Cu2NiSnO4 [P2/m], Cd substitutional on Cu (site 1 of 2), 1 of 8 replaced / WC (remark: doubtful: the moment doesn't fit the electron count, so bands are partly filled on this k-mesh) / net magnetic moment of the simulation cell (spin only) 7.78 Bohr magnetons / maximum atom-resolved spin moment 1.514 Bohr magnetons
ScZrRuGa [P4mm] / vdW-DF-cx / density of states within about 0.4 eV of the Fermi energy 0.430 states/eV per atom
CsY2TlSe4 [P-6m2], (11-20)-oriented surface, film thickness 8.3 Å / PBEsol / ionization potential (IP) 4.44 eV
YPd5Al2 [Fmmm] / r²SCAN (remark: doubtful) / density of states within about 0.4 eV of the Fermi energy 0.252 states/eV per atom
ordered Sc2In0.5Al0.5 [P-6m2] / PBEsol / elastic modulus C33 140.8 GPa / elastic modulus C44 47.13 GPa / Poisson's ratio from the Hill-averaged bulk and shear moduli 0.246 / longitudinal wave velocity of the polycrystalline aggregate 5.682 km s⁻¹ / shear sound speed (polycrystalline) 3.296 km s⁻¹ / Debye temperature derived from elastic moduli 391.6 K
Hf3Te2 [I4/mmm], I substitutional on Te, 1 of 10 replaced / rVV10 / density of states within about 0.4 eV of the Fermi energy 0.633 states/eV per atom
Ba2SrCa [P4mm], neutral Ba interstitial, 32-atom cell / r²SCAN+SOC / density of states within about 0.4 eV of the Fermi energy 1.325 states/eV per atom
Ta4GaTeSe3S4 [R3m] / HSE06 / E_form -0.98 eV atom⁻¹
MoSeTe [P-3m1], neutral Te vacancy (site 2 of 2), 36 atoms/cell / rVV10 / calculated electronic gap between occupied and empty levels 0.148 eV
Ca2Ni [Pnma] / PET-OMat-S (machine-learned potential) / E_form -0.13 eV atom⁻¹
SrPbSe2 [R-3m] / HSE06 / E_form -1.42 eV atom⁻¹
Ba2CoReO6 [Fm-3m], Fe substituting for Co, 1 in 4 / r²SCAN (remark: not the ground state; doubtful) / energy of substitution -0.64 eV